According to r2SCAN, cubic zinc sulphide (remark: doubtful: it includes the strain energy of another functional's geometry) has an energy relative to the P63mc (form 1) phase of -0.74 meV/atom.
According to r2SCAN, 2H-silicon carbide (started as wurtzite) (remark: doubtful: it includes the strain energy of another functional's geometry) has an energy relative to the P63mc (form 1) phase of 3.96 meV/atom.